When Al7Ni2Ru5 (P4/mmm) is calculated with HSE06, the ΔHf is -0.84 eV per atom.
We ran SOGGA11 on Al3ScCu4Sr4N4 (I4mm) (remark: doubtful: it includes the strain energy of another functional's geometry) and found that its ΔHf is -0.36 eV per atom.
When RbCsC2O2 (Cmcm) is calculated with HSE06, the ΔHf is -0.85 eV per atom.
When Pd2TeSe2S (P21) is calculated with MS-PBEl (remark: doubtful: it includes the strain energy of another functional's geometry), the ΔHf is -0.20 eV per atom.
When CdRb3KP2 (R3m) is calculated with r2SCAN+D3(BJ) (remark: doubtful: it includes the strain energy of another functional's geometry), the ΔHf is -0.44 eV per atom.
When Ga3Ba (P63/mmc) is calculated with PET-OMat-S (machine-learned potential), the ΔHf is -0.39 eV per atom.
We ran LDA on PtNi2Si4 (R-3m) (remark: doubtful: it includes the strain energy of another functional's geometry) and found that its ΔHf is -0.54 eV per atom.
When Au3Ag4 (C2/m) is calculated with HSE06 (remark: doubtful: it includes the strain energy of another functional's geometry), the ΔHf is 0.00 eV per atom.
We ran WC on V5GaAl2 (I4/mmm) (remark: doubtful: it includes the strain energy of another functional's geometry) and found that its ΔHf is -0.17 eV per atom.
We ran PET-OMat-S (machine-learned potential) on Ga4IrCo3 (Pmmm) and found that its ΔHf is -0.28 eV per atom.
We ran r2SCAN on ZrPtZn (P-62m) and found that its ΔHf is -0.90 eV per atom.
We ran PET-OMat-S (machine-learned potential) on Ga2PdPtLa (P4/nmm) and found that its ΔHf is -0.93 eV per atom.
When SrPtSb (P-6m2) is calculated with rev-vdW-DF2 (remark: doubtful: it includes the strain energy of another functional's geometry), the ΔHf is -0.87 eV per atom.
Experimentally, La2S3 (phase not stated) has a formation enthalpy of -306.8 kcal/mol (298 K). We ran r2SCAN on La2S3 (lanthanum(III) sulfide) (C2/m) and found that its ΔHf is -2.42 eV per atom.
We ran r2SCAN on Co2ZrHf5 (Cm) and found that its ΔHf is -0.15 eV per atom.
When an isolated sheet of TiHf2Se4Te2 (Cm) (number of layers: 1) is calculated with PET-OMat-S (machine-learned potential) (remark: doubtful: it includes the strain energy of another functional's geometry), the ΔHf is -1.10 eV per atom.
We ran SevenNet-0 (machine-learned potential) on IrBa2O3 (Immm) and found that its ΔHf is -1.90 eV per atom.
When K5RbAu2Br4 (C2) is calculated with HSE06, the ΔHf is -1.34 eV per atom.
We ran LDA on Ti2GeO6 (P42/mnm) (remark: doubtful: it includes the strain energy of another functional's geometry) and found that its ΔHf is -2.91 eV per atom.
When SrAs2SeS3 (P1) is calculated with PBEsol, the ΔHf is -0.67 eV per atom.
We ran PET-OMat-S (machine-learned potential) on Rb3K3Cd6As5P (P31m) and found that its ΔHf is -0.39 eV per atom.
We ran PBEsol on Ag2BeSiTe4 (I-4) and found that its ΔHf is -0.11 eV per atom.
We ran SevenNet-l3i5 (machine-learned potential) on Co2FeTaAs2 (Pmc21) and found that its ΔHf is -0.29 eV per atom.
We ran OFR2 on MoPt2Ag (P4/mmm) (remark: doubtful: it includes the strain energy of another functional's geometry) and found that its ΔHf is -0.24 eV per atom.
When Al3CuTi2 (P3m1) is calculated with WC (remark: doubtful: it includes the strain energy of another functional's geometry), the ΔHf is -0.15 eV per atom.
When Rh5Mg2B4 (Fmmm) is calculated with rev-vdW-DF2 (remark: doubtful: it includes the strain energy of another functional's geometry), the ΔHf is -0.33 eV per atom.
We ran TM on Pt6FeV2 (P-62m) (remark: not the ground state; doubtful: it includes the strain energy of another functional's geometry) and found that its ΔHf is -0.37 eV per atom.
When In2ZnPd2 (P4/mbm) is calculated with optPBE-vdW (remark: doubtful: it includes the strain energy of another functional's geometry), the ΔHf is -0.36 eV per atom.
We ran r2SCAN+rVV10 on BiNbO4 (bismuth niobate) (I41/a) and found that its ΔHf is -2.34 eV per atom.
We ran r2SCAN on Al6RhRuNb4 (P-3m1) and found that its ΔHf is -0.61 eV per atom.
We ran SOGGA on CuSiO3 (copper metasilicate) (Pmma) (remark: not the ground state; doubtful: it includes the strain energy of another functional's geometry) and found that its ΔHf is -1.84 eV per atom.
When Ni2CoTi2Si4 (P3m1) is calculated with r2SCAN, the ΔHf is -0.61 eV per atom.